Computed values

With r2SCAN on r2SCAN+rVV10 geometries, we obtain for a surface W atom (bonded to 10 W, and to N of the adsorbate; 0.2 Å above the adsorbate-free surface's top heavy atom; one of 3 alike) beside intact adsorbed HfCp(NMe2)3 on pristine W(110) (coverage 0.88 per nm²) a ground-state QTAIM charge of W of 0.19 e, a Bader atomic charge q(W) in the core-hole final state, hole charge counted of -0.41 e and a highest minus lowest initial-state W 4f7/2 core-level shift (CLS) among like atoms of 0.09 eV.

Calculations on sulfur-site selenium in 2H-tungsten disulphide in P6_3/mmc (2H polytype, at the measured lattice, charge 0, atom: W with 5 S at 2.40 Å and 1 Se at 2.52 Å, 2.5 Å from the defect) with DFT (r2SCAN) yield a W Bader charge q (ground state) of 1.30 e and a change in W Bader charge relative to the perfect crystal of -0.06 e.

With DFT (r2SCAN), we obtain for a vacant selenium site adjacent to a vacant selenium site in 2H-tungsten(IV) selenide in P6_3/mmc (2H polytype, at the measured lattice, charge 0) (remark: the vacancy's electrons may be shared out unevenly) a W Bader charge (mean of 3 atoms, 1.6 Å from defect centre) of 0.75 e, a Se Bader charge (mean of 2 atoms, 3.5 Å from defect centre) of -0.54 e, a Se Bader charge (mean of 10 atoms, 3.6 Å from defect centre) of -0.54 e and a Bader atomic charge at a single Se site (distance to defect centre: 5.2 Å) of -0.54 e.

Calculations on W adatom on free-standing single-layer hexagonal BN with an SW defect (where it lands from below) with r2SCAN+rVV10 (remark: the atom heals the defect) yield a Bader effective charge of W, positive for electron loss of 0.54 e, a Hirshfeld spin moment of W of 0.00 μ_B, a net spin moment of 0 μ_B, a r_min(W–N) of 1.95 Å and a r_min(W–B) of 2.02 Å.

With DFT (r2SCAN), we obtain for a W atom (bonded to 1 O at 2.05 Å and 10 W at 2.64 to 3.14 Å; in the electrode's outer plane) in a stack of monoclinic HfO2(010) between W(110) electrodes with 5.6 more O per nm² (remark: one small model of the interface) a ground-state QTAIM charge of W of 0.30 e.